DFT results

## L12 TaCo3 (Pm-3m)
r2SCAN results
density of states within about 0.4 eV of the Fermi level: 0.803 states/eV per atom

## HfTaNb6 (Amm2), neutral Ta-on-Nb antisite (site 2 of 4), 32-atom cell
N12 results
density of states within about 0.4 eV of the Fermi level: 1.429 states/eV per atom

## Ti2Mn3Si (#194), V_Si^{0}, 36-atom cell
HSE06 results
density of states within about 0.4 eV of the Fermi level: 0.571 states/eV per atom

## CuAsSe (Pnma), neutral Se vacancy, 24-atom cell
PBEsol results
density of states within about 0.4 eV of the Fermi level: 0.192 states/eV per atom